| formula | symmetry | system | theory | remark | result |
|---|---|---|---|---|---|
| α-alumina | - | gallium substitutional on aluminum adjacent to an yttrium substitutional on aluminum, charge -1, spin 1/2, about C1 symmetry, nucleus: O with 2 Al at 1.74 to 1.83 Å, 1 Ga at 2.04 Å and 1 Y at 2.20 Å, 2.04 Å from the atom with the most spin | HSE | this charge is never the stable one | spin-up minus spin-down p occupation in the atom's PAW sphere 0.091 electrons |
| C | Fd-3m | Al on C's site next to a vacancy of C, charge 0, spin 1/2, about Cs symmetry, nucleus: C with 3 C at 1.51 to 1.52 Å and 1 Al at 2.06 Å, with the most spin | r²SCAN on HSE06 geometries | in a test radical the isotropic part was over 25% off the all-electron value | carbon-13 contact hyperfine coupling 104 MHz; dipolar ¹³C hyperfine coupling constant T (A∥ = a_iso + 2T) 31.3 MHz |
| amorphous In-Ga-Zn oxide (In:Ga:Zn = 1:2:1) | - | In atom (with a share of the trapped electrons; neighbours O at 2.17, 2.26, 2.27 and 2.43 Å; nearest metal Zn at 2.80 Å; 1.64 Å from the defect) at an O vacancy (charge 0; the missing O was bonded to 1 In and 2 Zn; nearest metals Zn at 1.6 Å, In at 1.6 Å, Zn at 1.9 Å, Ga at 3.4 Å and Ga at 3.6 Å) | r²SCAN | such values missed their lab check, which had only other elements; a learned potential made the glass | ¹¹⁵In C_Q -261 MHz; asymmetry η_Q of the quadrupole coupling tensor 0.84 |
| gas-phase reaction between Al(CH3)3 and atomic O yielding Al(CH2)(CH3)2 and OH by abstraction | - | - | PW6B95-D3(BJ)//ωB97X-D3(BJ) | the same calculation in ωB97M-V missed its lab check on activation energies; the saddle lies below the separated products | TS enthalpy relative to isolated reactants (triplet surface, T = 298 K) -113.6 kJ/mol |
| amorphous Ga-Zn-O with Ga:Zn = 2:1 | - | O atom (neighbours Ga at 1.84 Å (which has 4 O), Ga at 1.87 Å (4 O), Ga at 1.88 Å (4 O)), melt-quench model no. 1, without defects, 1 eV smearing, energy calibration from the experimental ZnO peak position | LAK with a full core hole on r²SCAN geometries | such values missed their lab check; a learned potential made the glass | O K-edge XANES onset energy at σ = 0.25 Mb 533.35 eV; center of gravity of the O K-edge absorption from 528 to 548 eV 538.92 eV; location of the 1st of 3 maxima in the O K-edge absorption cross-section 535.2 eV; photon energy of O K-edge absorption peak 2 of 3 538.4 eV; O K-edge XAS peak energy E_peak (3rd of 3) 547.0 eV |
| V2AlC (vanadium aluminum carbide) | P63/mmc | manganese substitutional on carbon | PBEsol on r²SCAN geometries | not checked against measurements | defect formation energy of dissolved Mn, carbon chemical potential from diamond, Mn from its bulk 4.89 eV |
| octafluorocyclobutane adsorbed on Si(111), with one CH3 on each top Si atom | - | intact molecule, surface coverage 0.87 nm^-2 | RPBE-D3//r²SCAN+rVV10 | not checked against measurements | adsorption energy, negative when adsorption is favourable -0.19 eV |
| Mo substituting on the Si site at the (211) twin interface in C11b-type WSi2 | - | 1 solute atom per 0.85 nm² | GGA-PBEsol | not checked against measurements | segregation energy at the most stable site, relative to a substitutional site in bulk WSi2 (negative = favorable segregation) -3.23 eV |
| bare GaAs(001)-c(4×4) (β structure) | - | reaction SbH3(g) → SbH2* + H* (dissociative adsorption) at the two atoms of one dimer (bare As and bare As), for the centre dimer of a block in a cell of 1.28 nm² | RPBE//r²SCAN+rVV10 | not checked against measurements | E_ads before reaction (negative = bound) 0.15 eV |
| HfZrO4 | Pc | Al on Zr's site next to Sc on Hf's site, polar orthorhombic phase, Hf and Zr in alternate (001) planes, charge -1, spin 1/2, about C1 symmetry, nucleus: Zr with 7 O at 2.01 to 2.41 Å, 2.41 Å from the atom with the most spin | r²SCAN on HSE06 geometries | this charge is never the stable one; the isotropic part lacks core polarization; in a test radical the isotropic part was over 25% off the all-electron value | axial hyperfine parameter b of ⁹¹Zr (defined by A∥ = a + 2b) 0.26 MHz |
| amorphous In-Zn-O with In:Zn = 1:3 | - | Zn atom (neighbours O at 1.95, 1.99, 2.03 and 2.05 Å; nearest metal Zn at 2.94 Å; 2.12 Å from the defect) at an O vacancy (charge +2; the missing O was bonded to 1 In and 4 Zn; nearest metals Zn at 2.0 Å, Zn at 2.1 Å, Zn at 2.3 Å, In at 2.4 Å and Zn at 3.0 Å) | LAK ΔSCF on r²SCAN geometries | not checked against measurements; a learned potential made the glass; includes a lasting rearrangement of the glass; without the cell's charged background, about 0.2 eV higher per unit of positive charge | Zn 2p BE shift vs. mean Zn BE of the defect-free film 0.40 eV |
| aqueous cleavage of the Si-Si bond of SiH2-Si on an edge of a ten-atom silicon cage capped with H, as on a (100) face (a cluster model of silicon), by F⁻ with NH4⁺ | - | 1 M pre-complexed etchant, +3 explicit H2O, associative route | PBE0-D3(BJ)/SMD//B3LYP-D4 | this method missed its lab check | free energy of the product complex with respect to the isolated reactants at 25 °C 7.6 kJ/mol |
| PtAl2 (platinum dialuminide) | Fm-3m | potassium diffusion by exchange with a vacancy, occupying the Al lattice site, associated with a missing Al atom | PBEsol on r²SCAN geometries | the same calculation in r2SCAN missed its lab check | activation energy for diffusion with a frozen-in vacancy concentration 0.11 eV |
| AlN:As (P63mc, [As] = 1.3×10²¹ cm⁻³, 2.78% of N sites) | - | periodic dopants in charge state q = 0, undoped lattice parameters from r2SCAN, w/o SOC | r²SCAN | not checked against measurements; the valence band edge is ill-defined | calculated As p gap-level centroid, E − E_VBM 0.79 eV; calculated lower bound of the As p defect band in the gap, referenced to the VB edge 0.47 eV; calculated top of the As p level in the gap, above the valence band edge 1.08 eV; filling fraction of the gap level with As p character 100 %; As-projected weight of the As p-derived gap state 38 % |
| amorphous In-Ga-Zn oxide (In:Ga:Zn = 5:1:6) | - | O atom (bonded to 1 In, 1 Ga and 1 Zn; 3.05 Å from the defect) at an O vacancy (charge 0; the missing O was bonded to 2 In and 1 Ga; nearest metals In at 1.6 Å, Ga at 1.7 Å, In at 2.4 Å, Zn at 3.3 Å and In at 3.6 Å) | LAK on r²SCAN geometries | such values missed their lab check; a learned potential made the glass; it may ionize in a larger cell | ¹⁷O C_Q 3.97 MHz |
| (2×1) phase of H-covered Ge(001) | - | reaction H* + H* → H2(g) (recombinative desorption) at facing atoms of two dimer rows (Ge-H and Ge-H), surface supercell of 2.56 nm² | RPBE//r²SCAN+rVV10 | r2SCAN+rVV10 missed its lab check on barriers | reaction barrier 1.78 eV; reverse activation barrier measured from the adsorbed final state 0.42 eV |